DFT results

Calculations on Mg incorporated on the Ag sublattice in Rb₂AgSb (No. 63) (25% Mg substitution) with DFT-LDA yield a calculated maximum gap around the Fermi energy of 0.800 eV and a calculated HOMO-LUMO gap of 0.000 eV.

With PBE+D4, we obtain for the neutral Mg self-interstitial in BaMg₄Si₃ (No. 123) (32 atoms/cell) a N(E) within ~0.4 eV of EF of 0.215 states/eV per atom.

Calculations on the (010) surface of ZrTiSi4 (Amm2) (3.6 Å film) with DFT (PBEsol) yield a mean nearest-neighbour distance of 2.436 angstrom, a distance between the top and bottom atomic planes of the slab of 2.765 angstrom and a shortest nearest-neighbor distance of 2.362 angstrom.

With DFT (PBE), we obtain for a thin film exposing the (110) face of VCoSi (approximately 12 Å thick, indexed in the ordered unit cell, with Ti on the outermost Si sites) a work function φ of 4.11 eV.

Calculations on the (010) facet of CrMnAs₂ (No. 26) (18.2 Å thin film) with DFT (PBEsol) yield a net magnetization of 0.87 Bohr magnetons per atom.

With DFT (PBE), we obtain for a neutral O vacancy defect in a sheet of ZnH₂O₂ (35 atoms/cell) (remark: doubtful) an ionisation energy of 3.69 eV.

Calculations on ZrCrRu₂ (No. 123) with RPBE (remark: doubtful: it includes the strain energy of another functional's geometry) yield an E_form of -0.16 eV per atom.

With r2SCAN meta-GGA, we obtain for the (110) facet of B20 PtAl (10.3 Å thin film) (remark: doubtful: it includes the strain energy of another functional's geometry) a specific surface energy of 1.87 J/m^2.

Calculations on the (110) facet of ScTaFe (No. 69) (6.8 Å thin film) with DFT (PBE) (remark: doubtful) yield a work function φ of 3.78 eV.

With DFT (PBEsol), we obtain for the (001) surface of Co3Al4 (C2/m) (4.5 Å film) a N(E) within ~0.2 eV of EF of 1.062 states/eV per atom.

With DFT (PBEsol), we obtain for a neutral Zn antisite on the Al site in ZnInAlO₄ (No. 74) (28 atoms/cell) an average nearest-neighbor outward relaxation at the defect site of 0.122 angstrom and a maximum atomic displacement in the host lattice of 0.130 angstrom.

Calculations on a neutral As vacancy defect (site 1 of 6) in GaAl₂As₃ (No. 8) (36 atoms per supercell, pure elements as reference) with r2SCAN meta-GGA yield a formation energy E_f of 4.40 eV.

With DFT (PBEsol), we obtain for N incorporated on the O sublattice (next to 2 Fe) in Sr₂FeO₃Cl (No. 129) (16.7% N substitution) a c-axis lattice parameter of 14.44 angstrom, an average distance from the impurity site to the 2 nearest atoms of 1.918 angstrom and a relative change in volume per atom of -0.534 %.

With r2SCAN meta-GGA, we obtain for a neutral Te antisite on the Se site in ordered AlTe₀.₅Se₀.₅ (No. 160) (28 atoms per supercell, pure elements as reference) (remark: doubtful: it includes the strain energy of another functional's geometry) a formation energy E_f of 0.72 eV.

Calculations on the (110) surface of Cr (Im-3m) (8.0 Å film) with DFT (PBE) (remark: doubtful) yield a specific surface energy of 3.40 J/m^2. As measured, Cr (Im-3m) has a mean surface energy of 2.3 J/m² (solid-vapor, at the melting point).

Calculations on Ta₂W₂Mo₃ (No. 12) with r2SCAN meta-GGA yield a N(E) within ~0.2 eV of EF of 0.407 states/eV per atom.

With optB88-vdW, we obtain for MoPt₂ (No. 71) (remark: doubtful: it includes the strain energy of another functional's geometry) an E_form of -0.35 eV per atom.

With HSE06 hybrid DFT, we obtain for CuAlHfTiO₆ (No. 146) (remark: doubtful: it includes the strain energy of another functional's geometry) a ΔE_mix vs. R3 CuAlTi₂O₆ and R3 CuAlHf₂O₆ of 12.82 meV per atom.

With SevenNet-0 (machine-learned potential), we obtain for ordered Si₂.₅Ge₀.₅N₄ (No. 166) a ΔE_mix vs. Fd-3m Ge₃N₄ and Fd-3m Si₃N₄ of 39.38 meV per atom.

With DFT (PBEsol), we obtain for Cu substituting for Co in CoAl6 (I4/mmm) (1 in 5) an a-axis length of 2.797 angstrom, a c-axis lattice parameter of 26.61 angstrom, an average distance from the impurity site to the 8 nearest atoms of 2.510 angstrom and a relative change in volume per atom of 0.692 %.

With PBE0@PBE, we obtain for Si3GeS4Se4 (P1) a calculated bandgap of 3.39 eV.

Calculations on the (110) facet of monoclinic In₂Ge₂O₇ (15.7 Å thin film) with PBE0@PBE yield a calculated minimum direct band gap of 4.312 eV. As measured, bulk In2Ge2O7 (C2/m) has a band gap of 4.43 eV.

With HSE06@PBE, we obtain for ordered Ge₀.₂₅Si₀.₇₅ (No. 6) a calculated maximum gap around the Fermi energy of 1.049 eV and a calculated HOMO-LUMO gap of 1.049 eV.

With DFT (PBEsol), we obtain for H incorporated on the O sublattice (site 3 of 5) in SiO₂ (No. 5) (substitution level 1/16) (remark: doubtful) a largest atomic spin magnetic moment of 0.278 μ_B.